Ge diffusion along the Σ7 (21-30)[0001] symmetric tilt grain boundary in hcp Ru was studied in DFT-PBEsol (remark: the same calculation in r2SCAN missed its lab check), where its substitutional Ge energy relative to the most stable Ge site there equals 0.00 eV, its energy of the Ge_Ru–V_Ru pair relative to the most stable Ge state there equals 0.93 eV and its relative energy of the Ge interstitial or interstitialcy, referenced to the most stable Ge state there equals 1.40 eV.